Simulation summary

r2SCAN shifted to the HSE06 gap predicts that NaIn2AlF6 [Fm-3m, #225] has a photon energy at which the direct absorption coefficient reaches 10 μm⁻¹ of 4.35 eV, a direct absorption coefficient at 589 nm of 0.00 per μm and an ideal solar conversion efficiency of a 0.5 micron thick PV cell without phonon-assisted absorption of 0.0 %.

r2SCAN shifted to the HSE06 gap predicts that CuTaO3 [Pnma, #62] has a n(0) of 2.54, an ε_∞ of 6.45, a refractive index at 589 nm of 2.93, a long-wavelength birefringence of 0.078, a birefringence at 589 nm of 0.202 and a photon energy at which the direct absorption coefficient reaches 1 μm⁻¹ of 2.22 eV.

r2SCAN+U+rVV10 shifted to the HSE06 gap predicts that LiSrMnCl6 [C2, #5] has a refractive index at 589 nm for light polarized at 35° to a of 1.61, an index of refraction at 589 nm for light polarized 37° from the c-axis of 1.86 and a RI at 589 nm (along b) of 1.88.

DFT-r2SCAN gives BaY2Mo4O16 [C2/c, #15] an electron effective mass along a direction 29° from [100] of 11 m_e, an electron effective mass along [010] of 18 m_e and a m_e* (16° from [101]) of 19 m_e.